diamond cubic Si (Fd-3m), Ga on Si's site next to Zn on Si's site, charge 0, spin 1/2, about Cs symmetry, nucleus: Si with 4 Si at 2.35 to 2.36 Å, 2.35 Å from the atom with the most spin, mean of 2 alike | DD-PBE0 on HSE06 geometries (remark: probably depends on the cell's size; the isotropic part lacks core polarization) | isotropic ²⁹Si hyperfine coupling a -1.07 MHz | axial ²⁹Si hyperfine coupling b (A∥ = a + 2b) -3.66 MHz
wet-chemical oxidation by aqueous HO2⁻ of the Ge-H bond in Ge(GeH3)F2-H (cluster model for germanium), 3 further explicit waters, etchant at 1 mol/L, multistep oxidation | ωB97M-V/SMD//B3LYP-D4 (remark: this method missed its lab check; the change with temperature is unreliable; probably too high, as this functional overestimates saddles with a long O-O bond; ωB97M-V's barriers for Ge and SiGe are far above those from measured etch rates) | Gibbs energy barrier at 80 °C (largest rise from the reactants or any minimum reached first, even off the path) 124.2 kJ/mol | log10 of the Eyring rate per bond in s⁻¹ (80 °C, 1 mol/L of etchant) -5.5
bare Ru(0001), reaction [C4H4S]* + Ru(tmm)(CO)3 → [C4H4S]Ru(tmm)(CO)2* + CO (Ru(tmm)(CO)3 = tricarbonyl(trimethylenemethane)ruthenium) at a full inhibitor layer of thiophene (bound by thiophene → C4H4S*; 2.5 per nm²), 1.57 nm² cell | r²SCAN+rVV10 (remark: not checked against measurements; an unconfirmed saddle) | transition-state energy (relative to the separated reactants) -0.23 eV | activation barrier (from the adsorbed state) 0.63 eV
amorphous mixed oxide of indium, gallium and zinc in the atomic proportions 2:1:2, In atom (bonded to 5 O; to 6 O without the defect; 2.35 Å from the defect) at an O vacancy holding one H (charge +1; as H on metal; the missing O was bonded to 2 In and 2 Zn; nearest metals In at 2.1 Å, In at 2.3 Å, Zn at 2.5 Å, Zn at 3.1 Å and In at 3.7 Å) | LAK on r²SCAN geometries (remark: such values missed their lab check, which had only other elements; a learned potential made the glass) | quadrupole coupling C_Q of ¹¹⁵In -152 MHz